Within RPBE, a lone Ir adatom on an Pb-doped Ir(111) surface (1/4 of top-layer sites substituted) (remark: not checked against measurements; the adatom is metastable, as it's lower once it enters or rearranges the surface; it may sink or react before it hops; the added element's arrangement is assumed) is found to have an exchange-mechanism migration barrier of the adatom at the surface of 0.585 eV.